r²SCAN run on polar orthorhombic (Pca21) Hf₀.₅Zr₀.₅O₂ with Sc on 6.25% of the cation sites and Cl on 3.12% of the anion sites, stress-free, one quasi-random Hf15Zr15Sc2O62Cl2 cell (remark: not checked against measurements) finished: bulk modulus (Voigt–Reuss–Hill average) = 194 GPa, Hill average of the shear modulus, μ_H = 104 GPa
LDA run on polar orthorhombic (Pca21) Hf0.5Zr0.5O2 with Y on 6.25% of the cation sites and P on 6.25% of the cation sites, stress-free, one quasi-random Hf14Zr14Y2P2O64 cell (remark: not checked against measurements) finished: bulk modulus (Voigt–Reuss–Hill average) = 195 GPa, Hill average of the shear modulus, μ_H = 88 GPa
r²SCAN+rVV10 run on Ge/Ce co-substituted Pca2₁ Hf₀.₅Zr₀.₅O₂ (Ge on 6.25% of cation sites, Ce on 6.25% of cation sites), stress-free, one quasi-random Hf14Zr14Ge2Ce2O64 cell (remark: not checked against measurements; uncertain, as one strain is very soft) finished: bulk modulus (Voigt–Reuss–Hill average) = 193 GPa, Hill average of the shear modulus, μ_H = 91 GPa
r²SCAN+rVV10 run on Y,H-codoped monoclinic Hf₀.₅Zr₀.₅O₂ (P21/c) with Y on 6.25% of cation sites and H on 3.12% of anion sites, stress-free, one quasi-random Hf15Zr15Y2O62H2 cell (remark: not checked against measurements) finished: bulk modulus (Voigt–Reuss–Hill average) = 190 GPa, Hill average of the shear modulus, μ_H = 94 GPa